Compound & Symmetry & Case & Theory & Remark & Result \\
\hline
P vacancy (V_P) near the heterojunction of pseudomorphic In0.5Ga0.5As with InP(001) & - & 8.2 Å from interface 1 on the InP side, site with 4 In neighbors & hybrid DFT (HSE06) & one site in one model; this method missed its lab check & Hubbard U of the defect level, U_eff, with q = 0 as the middle charge state -0.19 eV \\
monoclinic HfO2 & P21/c & Nb on Hf's site next to a vacancy of O, charge 0, spin 1/2, on the O site with 4 Hf at a mean 2.20 Å, about C1 symmetry, nucleus: Hf with 7 O at 2.04 to 2.24 Å, 3.4 Å from the atom with the most spin & PBEsol on HSE06 geometries & - & atomic spin population (Voronoi partitioning) 0.008 electrons \\
pristine Ta(110) & - & ordered monolayer of the thiol C11H22S (R-SH → RS* + ½ H2, R = undec-10-enyl) & BEEF-vdW on rev-vdW-DF2 geometries & not checked against measurements; a small difference, which magnifies errors & incremental reaction energy per added molecule (3.72 → 4.35 nm⁻², negative if exothermic) -3.2 eV; incremental reaction energy per added molecule (4.35 → 5.21 nm⁻², negative if exothermic) -0.8 eV \\
clean Si(100) (p(2×2), buckled dimers) & - & one impact of a neutral 25 eV H atom, normal incidence, impact parameter 1.79 Å to a topmost Si and 0.84 Å to a second Si 1.4 Å below the top, T = 0 K & RPBE on r2SCAN geometries & not checked against measurements; the pseudopotentials make the closest collision's repulsion too low; a longer run might end differently; one trajectory, not a mean; too near zero to tell its sign & net impact-induced energy change after slab relaxation, counting departed species at rest and taking the unimpacted slab plus free projectile as zero 0.40 eV \\
CH2C(O)CHC(CH2)O + O → CH2C(O)CHC(CH)O + OH reaction with all species adsorbed on Rh(100) & - & - & harmonic transition-state theory on rev-vdW-DF2 & this method missed its lab check on barriers & log10 k_fwd (s⁻¹ per site, unit coverages) at 200 °C 0.6; log10 k_fwd (s⁻¹ per site, unit coverages) at 300 °C 2.7; log10 k_fwd (s⁻¹ per site, unit coverages) at 400 °C 4.2; base-10 logarithm of the per-site reverse rate constant in s⁻¹ at 300 °C and unit coverages 4.5 \\
gas-phase reaction SiH(CH3)(NH2)2 + NH3 → SiH(NH2)3 + CH4 & - & - & PBE0-D3(BJ)//ωB97X-D3(BJ) & - & enthalpy change of the reaction at 298 K -65.9 kJ/mol \\
(100) facet of LiF & - & ligand transfer F* + NbCl5 → Cl* + NbFCl4, which hands Cl to a top Li atom (originally bonded to 5 F), simulation cell with a 1.18 nm² cross-section parallel to the surface & r2SCAN+rVV10 & - & d_Cl-Li (new bond, product) 2.37 angstrom \\
CaF2 (calcium fluoride) & Fm-3m, cubic & vacant fluorine site, spin magnetic moments of 0 and 1 μB in charge states +1 and 0, respectively & DFT (r2SCAN) & such values missed their lab check & E_rel (q = +1, from the q = 0 geometry) 1.89 eV; dimensionless Huang–Rhys coupling constant S for the defect relaxing in charge state +1 from its charge 0 geometry 55; effective phonon energy ħΩ in charge state +1, along the +1/0 configuration coordinate 29 meV; effective phonon energy ħΩ in charge state 0, along the +1/0 configuration coordinate 32 meV; emission FWHM at 0 K for hole capture in charge state 0 0.63 eV \\
quartz (silicon dioxide) & P3221, trigonal & hydrogen-nitrogen pair (H_{i}–N_{O}), spin magnetic moments of 1 and 0 μB in charge states +1 and 0, respectively & hybrid DFT (HSE06) & such values missed their lab check & E_rel (q = +1, from the q = 0 geometry) 1.22 eV; dimensionless Huang–Rhys coupling constant S for the defect relaxing in charge state +1 from its charge 0 geometry 22; effective phonon energy ħΩ in charge state +1, along the +1/0 configuration coordinate 46 meV; E_rel (q = 0, from the q = +1 geometry) 1.41 eV; dimensionless Huang–Rhys coupling constant S for the defect relaxing in charge state 0 from its charge +1 geometry 23; effective phonon energy ħΩ in charge state 0, along the +1/0 configuration coordinate 53 meV \\
Co(CO) adsorbed on Al/Co-terminated CoAl(110) precovered with 6.6 CO per nm² & - & 0.91 nm² cell & RPBE//rev-vdW-DF2 & the same calculation in rev-vdW-DF2 missed its lab check on clean surfaces & formation energy referenced to solid Co and gas-phase CH4, H2O and H2 2.78 eV; weakening of adsorption relative to the clean surface (positive if weaker) 0.66 eV \\
bare InAs(110) surface & - & surface As atom (bonded to 3 In, and to Hf of the adsorbate; 0.2 Å below the adsorbate-free surface's top heavy atom) beside the adsorbed product of the step Hf(NMe2)4 → Hf(NMe2)3* + NMe2*, surface concentration Γ = 0.64 nm⁻² & r2SCAN ΔSCF on r2SCAN+rVV10 geometries & its lab check passed, but had no case like this; its calibration, in a metal, may not carry over; the product may have lower forms & As 3d5/2 core ionization energy (relative to the vacuum level of the surface with no adsorbate, calibrated using one experimental peak) 45.30 eV \\
W (tungsten) & Pm-3n, cubic & bound vacancy–iodine pair, ground-state W site, vacancies at equilibrium, 1 bar HI + 1 bar H2, ignoring compound formation & DFT (r2SCAN) & not checked against measurements & log₁₀ ceq (dissolved I atoms per host atom, T = 100 °C) -76.7; log₁₀ ceq (dissolved I atoms per host atom, T = 400 °C) -44.9; log₁₀ ceq (dissolved I atoms per host atom, T = 800 °C) -30.0 \\
aqueous [Rh(C3H4N2)(H2O)5]³⁺ ion & - & octahedral, singlet, ligand bound by 1 ring N, protonated at ring N; ligand, in any protonation state: pyrazole & B3LYP-D4/C-PCM with no outer waters & - & d(O–H) of the most positively charged hydrogen 0.976 angstrom; ZPE 539.5 kJ/mol; ligancy of Rh 6 \\
amorphous gallium-zinc oxide (1:2 Ga:Zn) & - & Zn atom (bonded to 4 O; 3.77 Å from the defect) at an O vacancy with one H 4.0 Å away (charge -1; as H on metal; the missing O was bonded to 1 Ga and 2 Zn; the metals nearest to the vacant site are Zn at 1.4 Å, Zn at 1.7 Å, Ga at 2.1 Å, Ga at 3.1 Å and Zn at 3.2 Å) & DFT (r2SCAN) & such values missed their lab check; a learned potential made the glass; metals trap two of the electrons, and in HSE06 such forms are almost never as stable as charge +1 & ⁶⁷Zn quadrupole coupling C_Q (eQV_zz/h) 15.1 MHz; asymmetry parameter η of the electric field gradient tensor 0.77 \\
gaseous SnH2(thf) & - & name: dihydrido(tetrahydrofuran)tin & binary-encounter-Bethe (BEB) theory on G0W0 levels//ωB97X-D3(BJ) & not checked against measurements & total electron-impact ionization cross section Q_ion(8 eV) 0.114 Å²; total electron-impact ionization cross section Q_ion(10 eV) 0.988 Å²; total electron-impact ionization cross section Q_ion(12 eV) 2.19 Å²; total electron-impact ionization cross section Q_ion(15 eV) 4.32 Å²; total electron-impact ionization cross section Q_ion(20 eV) 8.28 Å²; total electron-impact ionization cross section Q_ion(30 eV) 13.7 Å² \\
Fe2/MoS2 monolayer, freestanding, with 1 in 16 top S atoms vacant & - & energetically preferred 3D or upright adsorption geometry & r2SCAN+rVV10 & - & minimum Fe–Fe distance within the cluster 2.22 angstrom; shortest distance to a surface S atom 2.25 angstrom; net Bader charge of the cluster 0.74 e; net spin magnetisation of the cluster by Hirshfeld partitioning 6.6 μB; cluster/support interaction energy with the isolated cluster kept at its adsorbed geometry (positive for attraction) 2.49 eV \\
the gas-phase oxidative addition NbHCp2 + H2O → NbH2Cp2(OH) & - & - & transition-state theory with Eckart tunneling on PW6B95-D3(BJ)//ωB97X-D3(BJ) & the same calculation in ωB97M-V missed its lab check on rates; needs a change of spin, so may be far slower; may be far slower at low pressure & log10 of the singlet-channel high-pressure limiting rate coefficient in cm³ molecule⁻¹ s⁻¹ at 100 °C -17.4; log10 of the singlet-channel high-pressure limiting rate coefficient in cm³ molecule⁻¹ s⁻¹ at 200 °C -16.8; log10 of the singlet-channel high-pressure limiting rate coefficient in cm³ molecule⁻¹ s⁻¹ at 300 °C -16.3; log10 of the singlet-channel high-pressure limiting rate coefficient in cm³ molecule⁻¹ s⁻¹ at 400 °C -15.9 \\
HfZrO4 & Pc & Rh on Hf's site, polar orthorhombic phase, Hf and Zr in alternate (001) planes, charge +1, spin 1, about C1 symmetry, nucleus: O with 1 Rh at 2.04 Å, 2 Zr at 2.14 to 2.27 Å and 1 Hf at 2.40 Å, 2.04 Å from the atom with the most spin & PBEsol on HSE06 geometries & - & isotropic ¹⁷O hyperfine constant A_iso -6.32 MHz; uniaxial hyperfine constant b of the oxygen-17 nucleus (A∥ = a + 2b) -6.68 MHz; ¹⁷O CQ -4.67 MHz; atomic spin population (Voronoi partitioning) 0.082 electrons \\
amorphous 1:1:2 indium-gallium-zinc oxide & - & Zn atom (bonded to 5 O; 2.00 Å from the defect) at an O vacancy with one H 4.3 Å away (charge -1; as H on metal; the missing O was bonded to 2 In and 2 Zn; the metals nearest to the vacant site are In at 1.7 Å, Zn at 1.9 Å, Zn at 2.0 Å, Zn at 2.6 Å and Zn at 3.3 Å) & DFT (r2SCAN) & not checked against measurements; a learned potential made the glass; it may ionize in a larger cell; metals trap two of the electrons, and in HSE06 such forms are almost never as stable as charge +1; includes a lasting rearrangement of the glass; without the cell's charged background, about 0.2 eV higher per unit of positive charge; with the core hole its sign may differ & initial-state ΔBE(Zn 1s) vs. the Zn mean in the defect-free film 0.17 eV; ΔEB(Zn 1s, initial state) with respect to the same site in the defect-free cell 0.00 eV \\
Ga2O3 in the amorphous state & - & O atom (bonded to 3 Ga at 1.85 to 1.91 Å) (the lower in coupling of 2 such), quenched sample no. 6, free of defects & DFT (r2SCAN) & such values missed their lab check; a learned potential made the glass & electric quadrupole coupling constant C_Q of the O-17 nucleus 5.95 MHz; asymmetry parameter η of the electric field gradient tensor 0.32 \\
amorphous Ga-Zn oxide (Ga:Zn = 1:5) & - & O atom (bonded to 1 Ga and 3 Zn; 2.76 Å from the defect) at interstitial H (charge -1; as a hydroxyl; nearest metals Zn at 2.3 Å, Zn at 2.3 Å, Ga at 2.4 Å, Zn at 2.4 Å and Zn at 2.6 Å) & HSE06 on r2SCAN geometries & such values missed their lab check; a learned potential made the glass; it may ionize in a larger cell; metals trap two of the electrons, and in HSE06 such forms are almost never as stable as charge +1 & electric quadrupole coupling constant C_Q of the O-17 nucleus -2.27 MHz \\
fluorinated bixbyite In2O3(111), with 3.4 F per nm² & - & reaction In* + 3 F* + 3 iPrOH(g) → In vacancy + In(OiPr)3(g) + 3 HF(g) at a top In atom (originally bonded to 3 O and 3 F), 1.78 nm² cell & r2SCAN+rVV10 & this method missed its lab check on which materials etch & net reaction energy per atom removed 7.42 eV \\
GeSe in the amorphous state & - & reaction Ge-Ge + H2O → Ge-OH + H-Ge of one molecule with one Ge-Ge bond, bond length 2.59 Å, site chosen for a low transition state and low product, attacked atom Ge (2 Se, 1 Ge), leaving atom Ge (3 Se, 1 Ge, at 107°, 116° and 122° to the bond) & r2SCAN on r2SCAN+rVV10 geometries & the same calculation in r2SCAN+rVV10 missed its lab check on reaction energies; a learned potential made the glass & energy change on reaction, starting from the free gas and the gas-free glass (negative when favoured) 0.30 eV \\
one O atom on free-standing graphene with a Stone-Wales defect & - & - & r2SCAN+rVV10 & barely checked against measurements & binding energy at the most stable site (relative to the free atom, positive if bound) 3.39 eV; energy relative to ½ O2, at its deepest site -0.59 eV; relative stability vs an adatom on the pristine sheet at the deepest site (negative = more stable) -1.60 eV \\